Simulation summary

We ran hybrid DFT (HSE06) on Ca<sub>2</sub>ZnNi<sub>2</sub> (Immm) (using the Ca<sub>2</sub>MgNi<sub>2</sub> cell parameters) and found that its calculated E<sub>g</sub> is 0.00 eV. When CuAgSO<sub>4</sub> (I-4) is calculated with r2SCAN+D3(BJ), the calculated E<sub>g</sub> is 0.51 eV. When barium aluminum oxide (C2) (-2.4% axial strain in the [001] direction) is calculated with hybrid DFT (HSE06), the calculated E<sub>g</sub> is 5.90 eV. When unstrained BaAl2O4 (P63) is measured, the band gap is 5.8 eV (approximate). When MgZn<sub>2</sub>Se<sub>2</sub>Te (P3m1) is calculated with LC-ωPBE, the calculated E<sub>g</sub> is 6.06 eV. We ran HSEsol on hexagonal MnCoGe (P63/mmc) (+2.4% biaxial strain in the (10-10) plane) and found that its calculated E<sub>g</sub> is 0.00 eV. We ran SCAN on ZrTaMo<sub>2</sub> (Fm-3m) (using the ZrTaNb<sub>2</sub> cell parameters) and found that its calculated E<sub>g</sub> is 0.00 eV. We ran optB88-vdW on Ag<sub>3</sub>SbO<sub>4</sub> (P-43n) (-2% axial strain in the [110] direction) and found that its calculated E<sub>g</sub> is 0.00 eV. When VMoN2 (Pnnm) (on the lattice of NbMoN2) is calculated with DFT (r2SCAN), the calculated E<sub>g</sub> is 0.00 eV.